With r2SCAN, we obtain for Co₂NiIr (I4̄m2) a resistivity times mean free path along worst axis of 8.38 ×10⁻¹⁶ Ω m² and a spin polarisation of current of 26 %.

With r2SCAN, we obtain for ZrTi₂ZnN (P4/mmm) a unscreened plasma energy of free electrons of 3.04 eV, a least unscreened plasma energy over polarisations of 2.96 eV, a lowest plasmon of 14.85 eV, a sunlight absorbed by an opaque piece of 47 %, a daylight through a 10 nm film of 21 % and a width of hyperbolic range of 0.00 eV.

Calculations on K2Zn(SO4)2·6H2O (P21/c) with r2SCAN yield an elastic constant (C11) of 40.8 GPa, an elastic constant (C12) of 21.9 GPa, an elastic constant (C13) of 21.7 GPa, an elastic constant (C22) of 46.9 GPa, an elastic constant (C23) of 16.9 GPa and an elastic constant (C33) of 46.3 GPa.

Calculations on GaTiI₄ (C2/m) with r²SCAN+U+rVV10 yield a largest spin moment within a sphere of 1.05 μB.

Calculations on LuMnSi (Pnma) with r2SCAN yield an absorption of a small sphere in water (400 to 700 nm) of 16 μm²/μm³ and an absorption of a small sphere in water (700 to 1350 nm) of 5.1 μm²/μm³.

With r2SCAN, we obtain for Au₂AgGa (P4/mmm) a mean Bader charge (Au) of -0.46 e, a mean Bader charge (Ag) of 0.21 e and a mean Bader charge (Ga) of 0.71 e.

Calculations on BaLaSe2F (P4/nmm) with r²SCAN+rVV10 yield a distance to the next valence band of 0.00 eV.

With r²SCAN+rVV10, we obtain for K2PtCl6 (I4/m) a cohesive energy with spin-orbit coupling of 3.20 eV/atom.

Calculations on Ag₁₀Si₃S₁₁ (P1̄) with r²SCAN shifted to the HSE06 gap yield a calculated onset above band gap of 0.68 eV, an onset of direct absorption at 10 per μm of 3.43 eV, a direct absorption at 589 nm of 0.00 per μm and an efficiency of an ideal solar cell 0.5 μm thick by direct absorption of 8.0 %.

With r2SCAN, we obtain for Li4PdSnO6 (C2) a field gradient Vzz (Sn) of 3.42 ×10²¹ V/m² and a field gradient's asymmetry (Sn) of 0.32.

Calculations on Ca₂MgPd₄Ga₃ (P4̄m2) with r2SCAN yield a mean Bader charge (Ca) of 1.43 e, a mean Bader charge (Mg) of 1.52 e, a mean Bader charge (Pd) of -1.12 e and a mean Bader charge (Ga) of 0.03 e.

With r2SCAN, we obtain for Zr₆Pd₁₆Al₇ (Fm3̄m) a mean Bader basin volume (Zr) of 15.1 Å³, a mean Bader basin volume (Pd) of 20.7 Å³ and a mean Bader basin volume (Al) of 6.6 Å³.